{"compound": "amorphous phase of ZrO₂", "system": "one N2 molecule, at one supercell's bottleneck, ringed by 4 Zr and 4 O atoms and centred 1.52 Å from the nearest atom of the empty host, with a closest N–O contact of 2.05 Å", "method": "transition-state theory on r2SCAN+rVV10", "remark": "not checked against measurements; a learned potential made the glass; for the intact gas, which may also react with the glass; a lower path may be missing; uncertain by an order of magnitude or more; a real film may be far more permeable", "log10 of the permeability in mol/(m s Pa) (that cell's, dilute gas, 25 °C)": -97.3, "log10 of the permeability in mol/(m s Pa) (that cell's, dilute gas, 200 °C)": -67.3, "log10 of the permeability in mol/(m s Pa) (that cell's, dilute gas, 400 °C)": -52.1}